Calculated properties

Formula	Space group	Functional	Remark	Enthalpy of mixing ΔH_mix from the Cmmm end members Nb3V2Cr and Nb3V2Fe [meV/atom]
Nb6V4CrFe	C2/m, #12	LDA	doubtful: it includes the strain energy of another functional's geometry	-2.479